First-principles data

1. amorphous In-Ga-Zn oxide (In:Ga:Zn = 4:2:3), O atom (neighbours Zn at 1.95 Å (which has 4 O), Zn at 2.04 Å (4 O), In at 2.13 Å (6 O), In at 2.32 Å (6 O)), defect-free, quenched sample 5, 1 eV broadening, energy scale calibrated to ZnO's measured peak: r²SCAN with a full core hole (remark: not checked against measurements; a learned potential made the glass) oxygen K-edge photoabsorption cross section at peak 1 of 2 1.13 Mb, O K-edge absorption cross section at the 2nd of 2 peaks 0.61 Mb
2. amorphous phase of In-Ga-Zn-O with 3:2:1 cation stoichiometry, O atom (of a hydroxyl; neighbours Ga at 2.04 Å (which has 5 O), In at 2.22 Å (6 O), In at 2.41 Å (6 O); H at 0.972 Å; 0.97 Å from the defect) at interstitial H (charge +1; as a hydroxyl; nearest metals Ga at 2.5 Å, In at 2.6 Å, In at 2.8 Å, In at 3.1 Å and In at 3.3 Å), spectral broadening 1 eV, measured ZnO peak used as the energy calibration standard: r²SCAN with a full core hole (remark: not checked against measurements; a learned potential made the glass) oxygen K-edge photoabsorption cross section at peak 1 of 3 1.51 Mb, O K-edge absorption cross section at the 2nd of 3 peaks 0.89 Mb, σ_abs at the 3rd of 3 O K-edge peaks 0.71 Mb